Ru2Cu (space group R32)
functional: r2SCAN
phonon-induced electrical resistivity parallel to the basal plane at 300 K: 89.62 micro-ohm cm
300 K lattice-scattering resistivity along c: 111.7 micro-ohm cm
λ_e-ph: 0.869
electron mean free path at 300 K: 1.573 nm

CaSc2TiO6 (space group R-3), on the lattice of CaSc2HfO6
functional: PBEsol
wavenumber of the lowest-lying optical phonon at the Brillouin zone centre (negative if imaginary): 132.7 cm^-1
mean high-frequency relative permittivity: 4.358
directionally averaged long-wavelength refractive index: 2.087
birefringence (n_e − n_o): -0.408